Computed values

Calculations on monoclinic GdNa$_3$I$_6$ in C2, monoclinic with r²SCAN yield a shear modulus of 6 GPa and a Young's modulus of 16 GPa. With r2SCAN+rVV10, we obtain for Ag2SiS3 in Cmc21 an energy of formation of -0.45 eV/atom. Calculations on triclinic Ta$_6$S in P$\bar{1}$, triclinic with r²SCAN yield an energy of formation of -0.32 eV/atom. Calculations on hexagonal Cr$_3$Mg$_2$O$_8$ in P6$_3$mc, hexagonal with HSE06 yield a calculated band gap of 2.09 eV. With r2SCAN+rVV10, we obtain for a (11$\bar{2}$0) slab of trigonal Mg$_5$Te$_4$Se in P3m1, trigonal an ionization energy of 6.10 eV. Calculations on tetragonal AlFe$_3$Si$_2$ in P4/mmm, tetragonal with r²SCAN yield an energy of formation of -0.27 eV/atom. Experimentally, AlYO3 (perovskite, Pnma) has a density of 5.35 g/cm³ (from unit-cell volume). Calculations on hexagonal AlYO$_3$ in P6$_3$cm, hexagonal (spin-unpolarized) with r2SCAN+rVV10 yield a density of 4.70 g/cm³ and a cohesive energy of 6.91 eV/atom. With r2SCAN+rVV10, we obtain for a (0001) slab of rhombohedral WNb$_3$S$_8$ in R3m, rhombohedral (differently terminated) a surface energy of 0.20 J/m2. With r2SCAN+U, we obtain for triclinic Zr$_2$CuNaF$_{11}$ in P$\bar{1}$, triclinic an energy of formation of -3.50 eV/atom. With r2SCAN+rVV10, we obtain for monoclinic CdCu$_2$GeTe$_2$S$_2$ in C2, monoclinic an energy of the cheapest swap of two unlike atoms of 0.28 eV. Calculations on monoclinic In$_2$Cu$_2$SeS$_3$ in C2, monoclinic with HSE06 yield an energy of formation of -0.62 eV/atom. With PBEsol, we obtain for the (20-1) surface of Nb3NiSi3 in C2/m (no spin) a work function of 4.59 eV.